orthorhombic silver (Ag) (Cmcm) by GFN1-xTB (tight binding) -> energy relative to the fcc structure 51.10 meV/atom